First-principles data

We ran DFT-PBEsol on In substituting for Si (next to 3 Co and 1 Ni) in TaCoNiSi3 (space group R3m) (1 in 12) and found that its substitutional energy is 2.29 eV.

When a neutral vacancy on the zirconium sublattice (V_Zr) in cubic FeZrF₆ (calculated in a cell of 32 atoms) is calculated with r2SCAN+rVV10 (remark: doubtful: the run may have ended in a false, metastable or unconverged electronic or spin state), the DOS within ~0.4 eV of E_F is 0.241 states/eV per atom.

When P substituting for C (next to 6 Ta) in Ta4VC5 (space group I4/mmm) (1 in 25) is calculated with DFT-r2SCAN, the unit cell dimension a is 3.150 Å, the length of lattice vector c is 22.22 Å and the lattice volume change on a per-atom basis is 2.372 %.

When CsRbMn2Br6 (space group P-6m2) is calculated with WC (remark: not the ground state), the effective mass of electrons is 1.33 m_e.

When LaAuSi (space group Cmcm, #63) is calculated with DFT-PBEsol, the average volume per atom is 22.6 Å3/atom.

When ZrTi₆Sn₄ (space group R3̄m, #166) is calculated with DFT-r2SCAN, the average volume per atom is 19.3 Å3/atom.

We ran DFT-r2SCAN on CrAg₈ (001) (space group I4/mmm, #139) (4.1 Å thick film) (remark: doubtful) and found that its E_vac − E_F is 4.30 eV.

We ran r2SCAN+SOC on TaNb₂ (001) (space group I4/mmm, #139) (9.8 Å thick film) and found that its DOS within ~0.2 eV of E_F is 0.909 states/eV per atom.

We ran EV93 on magnesium-site zinc (Zn_Mg) (4-fold site) in Mg₂ScCu (space group P4mm, #99) (5% Zn doping) and found that its DOS within ~0.4 eV of E_F is 0.621 states/eV per atom.

We ran DFT-PBEsol on MgZr₃Ir₂NiAlGa (space group Pm, #6) and found that its DOS within ~0.4 eV of E_F is 0.587 states/eV per atom and its mixing energy relative to MgZr₃Ir₂NiAl₂ and MgZr₃Ir₂NiGa₂ in the Amm2 structure is -0.619 meV/atom.

We ran DFT-PBEsol on AgAlSeS (space group I2₁2₁2₁, #24) (remark: doubtful: the cell is unstable against strain in DFT) and found that its Hill-averaged shear modulus G_H is 15.38 GPa, its Hill-averaged Young's modulus is 42.86 GPa, its Poisson's ratio (Hill) is 0.393, its longitudinal wave velocity of the polycrystalline aggregate is 4.369 km/s, its polycrystalline transverse sound velocity is 1.832 km/s and its elastic Debye temperature θ_D is 219.2 K.

When a sheet of BiSb3Se4Te2 (space group Cm) (2 layers) is calculated with HSE06+D3, the calculated smallest valence-to-conduction band gap at the same k-point is 1.190 eV.

We ran vdW-DF3-opt1 on SrPtH₄ (001) (space group Immm, #71) (14.0 Å thick film) and found that its E_surf is 0.38 J m⁻².

We ran rev-vdW-DF2 on Y6C3Br4Cl2 (space group P-1) and found that its average volume per atom is 23.0 Å3/atom.

We ran CAM-B3LYP on a neutral Zn vacancy (4-fold site) in Zn2GeSiN4 (space group Pm) (32-atom cell) and found that its calculated largest eigenvalue gap in the neighborhood of the Fermi level is 2.905 eV and its calculated energy of the lowest unoccupied state relative to the highest occupied state is 2.106 eV.

We ran DFT-PBEsol on the (110) surface of Ru2Ni2Cu (space group I4/mmm) (7.4 Å film) and found that its E_surf is 2.81 J m⁻².